Simulation summary

HfCuSn (space group Pnma) by SevenNet-0 (machine-learned potential) -> volume per atom 19 A^3/atom
Au1 Nb4 (space group Fmmm, no. 69), uniaxial strain ε = -1.2% along [001] by r2SCAN -> d_max from Au to its first coordination shell 3.459 Å, average transverse strain 0.515 %
Sc1 Se4 Tl2 Y1 (space group P-1, no. 2), P-1 atomic arrangement by SOGGA11 (remark: doubtful: it includes the strain energy of another functional's geometry) -> formation enthalpy -1.3 eV per atom
Co2 Nb1 (space group P63/mmc, no. 194), ε_biax = +0.8% in the (0001) plane by PBEsol -> strain along the (0001) plane normal -0.600 %
MoAl8 (space group I4/mmm) by HSE06 -> lowest ω_opt(Γ) (< 0 if imaginary) 97.82 cm-1
V5Te2 (space group I4/mmm) by HSE06+D3(BJ) -> bulk elastic modulus 118 GPa
C2H12Ga2N2 (space group P21/c, no. 14), at 0.5 GPa by rVV10 -> electron effective mass 1.15 m0
Al1 B2 N3 (space group P-3m1, no. 164) by optB88-vdW (remark: doubtful: it includes the strain energy of another functional's geometry) -> formation enthalpy -0.7 eV per atom
Fe1 Ni3 Pt1 (space group Cmcm, no. 63), at the lattice parameters of FeCoNi3 by PBEsol -> calculated band-gap energy 0.0 eV
Pb2CaB6O12 (space group R-3), -2.25% biaxial strain in the (0001) plane by HSE06+BSE -> binding energy of the first direct exciton 0.826 eV, refractive index at λ = 589 nm from the Bethe–Salpeter equation 1.996
La4 O8 Pt1 (space group Cmmm, no. 65) by r2SCAN -> formation enthalpy -2.9 eV per atom
Hf2 Pd1 Si2 (space group C2/m, no. 12) by PBEsol -> volume per atom 16 A^3/atom